First-principles data

Sc4InN5 [R-3m], -1.5% uniaxial strain along [11-20]
functional: DFT (PBEsol)
remark: doubtful: the gap is so narrow that the bands may be inverted
reciprocal of the direction-averaged inverse hole effective mass: 0.389 m₀

ceria (CeO<sub>2</sub>), -2% (111) biaxial strain
functional: DFT (PBEsol)
remark: doubtful
reciprocal of the direction-averaged inverse hole effective mass: 1.326 m₀

Se3Cl2 [P21/c], -2.4% uniaxial strain along [100]
functional: PBE+D3(BJ)
remark: doubtful
reciprocal of the direction-averaged inverse hole effective mass: 1.784 m₀

ordered Na<sub>0.75</sub>Li<sub>0.25</sub>Br<sub>0.25</sub>Cl<sub>0.75</sub> [Imm2]
functional: DFT (PBE)
remark: doubtful
reciprocal of the direction-averaged inverse hole effective mass: 2.274 m₀

Ga2PAs [P-4m2], on the lattice of Al2PAs
functional: revTPSS
reciprocal of the direction-averaged inverse hole effective mass: 0.155 m₀

ordered InP<sub>0.6</sub>As<sub>0.4</sub> [Cm]
functional: r2SCAN meta-GGA
reciprocal of the direction-averaged inverse hole effective mass: 0.116 m₀

NaCl
functional: DFT-LDA
reciprocal of the direction-averaged inverse hole effective mass: 1.120 m₀

HfGeSi<sub>2</sub>O<sub>8</sub> [P3m1], under 4.5 GPa
functional: DFT (PBE)
reciprocal of the direction-averaged inverse hole effective mass: 1.734 m₀

ordered In<sub>0.5</sub>Ga<sub>1.5</sub>O<sub>3</sub> [Cm], -2% (010) biaxial strain
functional: r2SCAN meta-GGA
remark: doubtful
reciprocal of the direction-averaged inverse hole effective mass: 1.337 m₀

ordered Mg<sub>0.375</sub>Zn<sub>0.625</sub>O [Pm], [001], [010] shear strain component = +1.5%
functional: PBEsol+D3
remark: doubtful: the differences between the cells may be largely numerical noise or rounding
reciprocal of the direction-averaged inverse hole effective mass: 0.768 m₀

ordered MnS<sub>0.5</sub>Te<sub>0.5</sub> [Pm], +0.75% uniaxial deformation along [100]
functional: r2SCAN+rVV10
reciprocal of the direction-averaged inverse hole effective mass: 0.773 m₀
highest spin magnetic moment among all atomic sites: 4.083 Bohr magnetons

Cd3Be3S5Se [P3m1], -1% uniaxial strain along [0001]
functional: DFT (PBEsol)
reciprocal of the direction-averaged inverse hole effective mass: 0.555 m₀
E<sub>strain</sub>: 0.863 meV per atom
uniaxial stress (+ tensile, − compressive): -1.282 GPa

BiBr<sub>3</sub> [P6<sub>3</sub>22], -3% (0001) biaxial strain
functional: r2SCAN+D3(BJ)
reciprocal of the direction-averaged inverse hole effective mass: 1.881 m₀
E<sub>strain</sub>: 7.816 meV per atom
average in-plane stress (tensile positive): -1.279 GPa

ordered WS<sub>1.25</sub>Se<sub>0.75</sub> [P3m1], -3% (0001) biaxial strain, out-of-plane dimension fixed
functional: AM05
reciprocal of the direction-averaged inverse hole effective mass: 1.081 m₀

W2S3Te [Pmc21], -3.6% uniaxial strain along [100], other dimensions held
functional: r2SCAN+rVV10
reciprocal of the direction-averaged inverse hole effective mass: 1.067 m₀

CaHfTa<sub>2</sub>O<sub>8</sub> [P2], -2.4% uniaxial deformation along [001]
functional: DFT (PBEsol)
remark: doubtful
reciprocal of the direction-averaged inverse hole effective mass: 2.371 m₀